Simulation summary

Within AM05, Pd$_{2}$Si$_{3}$ (P6$_{3}$/mmc, #194) is found to have a formation energy from the elements of -0.40 eV per atom.

Within rVV10, AlInTe$_{3}$ (C2/m, #12) is found to have a formation energy from the elements of -0.28 eV per atom.

Within MACE-MPA-0 (machine-learned potential), Cs$_{3}$TeO$_{4}$Cl (P$\bar{4}$3m, #215) is found to have a formation energy from the elements of -1.66 eV per atom.

AlTi$_{2}$HfB (P4/mmm, #123) was studied in RPA@r2SCAN, where its formation energy from the elements equals -0.36 eV per atom.

Within rev-vdW-DF2, Cs5H3F2 (C2/m) is found to have a formation energy from the elements of -1.10 eV per atom.

RuWTa$_{2}$ (Fm$\bar{3}$m, #225) was studied in PBEsol, where its formation energy from the elements equals -0.27 eV per atom.

Within r2SCAN, LaYSn2 (P4/mmm) is found to have a formation energy from the elements of -0.76 eV per atom.

PdNi4AlP (P4/mmm) was studied in r2SCAN, where its formation energy from the elements equals -0.57 eV per atom.

Within HSE06, GaCd$_{2}$AgSe$_{4}$ (I$\bar{4}$2m, #121) is found to have a formation energy from the elements of -0.67 eV per atom.

Within r2SCAN, γ-TaNO is found to have a formation energy from the elements of -2.16 eV per atom.

Ta2NbSi2 (P4/mbm) was studied in HSE06, where its formation energy from the elements equals -0.69 eV per atom.

ScHfB4 (Immm) was studied in LDA (remark: doubtful: it includes the strain energy of another functional's geometry), where its formation energy from the elements equals -1.02 eV per atom.

Within SOGGA, Ag$_{5}$ScSi (P4/mmm, #123) is found to have a formation energy from the elements of 0.01 eV per atom.

Within MACE-MPA-0 (machine-learned potential), CaGeTe$_{2}$ (Pm, #6) is found to have a formation energy from the elements of -0.87 eV per atom.

InAgCu$_{4}$ (Cmmm, #65) was studied in MACE-MPA-0 (machine-learned potential), where its formation energy from the elements equals 0.04 eV per atom.

Within PET-OMAD-S (machine-learned potential), In$_{2}$CuAuSe$_{4}$ (I$\bar{4}$, #82) is found to have a formation energy from the elements of -0.32 eV per atom.

Within PET-OMAD-S (machine-learned potential), TiV5Al2C4 (P3m1) is found to have a formation energy from the elements of -0.62 eV per atom.

Within PET-OMAD-S (machine-learned potential), RhMg$_{2}$ (C2/c, #15) is found to have a formation energy from the elements of -0.31 eV per atom.

Within PET-OMAD-S (machine-learned potential), ordered Cs$_{1.5}$Rb$_{0.5}$NaSb (P3m1, #156) is found to have a formation energy from the elements of -0.43 eV per atom.

Al$_{4}$Ni$_{2}$IrRu (Pmm2, #25) was studied in LDA, where its formation energy from the elements equals -0.78 eV per atom.

Within r2SCAN, RbCdP (P63/mmc) is found to have a formation energy from the elements of -0.45 eV per atom.

SnHfCd$_{2}$O$_{6}$ (R3, #146) was studied in BEEF-vdW, where its formation energy from the elements equals -2.02 eV per atom.

VNbGaCrO$_{8}$ (Cm, #8) was studied in HSE06, where its formation energy from the elements equals -2.33 eV per atom.

Ga$_{4}$NP$_{2}$As (Pmm2, #25) was studied in vdW-DF2, where its formation energy from the elements equals -0.27 eV per atom.

Be3CdS2Se2 (R3m) was studied in WC (remark: doubtful: it includes the strain energy of another functional's geometry), where its formation energy from the elements equals -0.78 eV per atom.

Mo2Si3C5 (R3m) was studied in PBEsol, where its formation energy from the elements equals 0.19 eV per atom.

Within RPA@r2SCAN, AuNb (P4/mmm, #123) is found to have a formation energy from the elements of -0.10 eV per atom.

Within PBEsol, TiRh2Li (P4/mmm) is found to have a formation energy from the elements of -0.60 eV per atom.

WCoF$_{6}$ (R$\bar{3}$, #148) was studied in PBEsol, where its formation energy from the elements equals -2.10 eV per atom.

Sn$_{2}$Au$_{2}$LaBa (P$\bar{3}$m1, #164) was studied in r2SCAN, where its formation energy from the elements equals -0.87 eV per atom.

Al$_{9}$Mo$_{2}$Ti (Fmmm, #69) was studied in PET-OMAD-S (machine-learned potential), where its formation energy from the elements equals -0.33 eV per atom.

Within HSE06, RuFrCl$_{6}$ (R$\bar{3}$, #148) (remark: not the ground state) is found to have a formation energy from the elements of -0.96 eV per atom.